Calculated properties

Task: estimate the r2SCAN meta-GGA result for Mg3Pt2Ga4 (space group C2/m).
Answer: ΔE_f -0.59 eV atom⁻¹

Q: What does r2SCAN meta-GGA give for Rh4SnAs3 (space group Imm2)?
A: The ΔE_f is -0.51 eV atom⁻¹.

Q: What does r2SCAN+rVV10 give for Y3AsSe6 (space group Cmc2_1, orthorhombic)?
A: The ΔE_f is -1.61 eV atom⁻¹.

Task: estimate the r2SCAN+rVV10 result for Sr2AgBi2 (space group C2/m).
Answer: ΔE_f -0.77 eV atom⁻¹

Task: estimate the r2SCAN+rVV10 result for N2H6Cl2 (space group Pa-3, cubic).
Answer: ΔE_f -0.54 eV atom⁻¹
In experiments on it, the formation enthalpy is -0.3808 eV/atom (solid, 298 K).

Task: estimate the r2SCAN meta-GGA result for Na2SiTeO6 (space group R3).
Answer: ΔE_f -1.97 eV atom⁻¹

Task: estimate the r2SCAN+U result for K2PbNiF6 (space group Pmmn).
Answer: ΔE_f -2.65 eV atom⁻¹

Q: What does r2SCAN meta-GGA give for Gd2O2(CO3) (space group Ama2)?
A: The ΔE_f is -2.99 eV atom⁻¹.

Q: What does r2SCAN meta-GGA give for AlMnZnS4 (space group Imma, orthorhombic)?
A: The ΔE_f is -1.05 eV atom⁻¹.

Task: estimate the r2SCAN meta-GGA result for Pd6Ti3Sc (space group P2_1/m, monoclinic).
Answer: ΔE_f -0.67 eV atom⁻¹

Q: What does r2SCAN meta-GGA give for In8Ni4Y (space group I4/mmm, tetragonal)?
A: The ΔE_f is -0.21 eV atom⁻¹.

Task: estimate the r2SCAN meta-GGA result for Ni7Ge3 (space group C2/m, monoclinic).
Answer: ΔE_f -0.22 eV atom⁻¹

Task: estimate the r2SCAN meta-GGA result for LiMgPdSn-type CoFeMnSi.
Answer: ΔE_f -0.22 eV atom⁻¹

Task: estimate the r2SCAN+rVV10 result for ordered InSn0.5Ge0.5Br3 (space group P4mm, tetragonal).
Answer: ΔE_f -0.65 eV atom⁻¹

Q: What does r2SCAN meta-GGA give for Pb2Bi2O7 (space group Cm)?
A: The ΔE_f is -1.06 eV atom⁻¹.

Q: What does r2SCAN meta-GGA give for WTeO6 (space group P2_1/c, monoclinic)?
A: The ΔE_f is -1.60 eV atom⁻¹.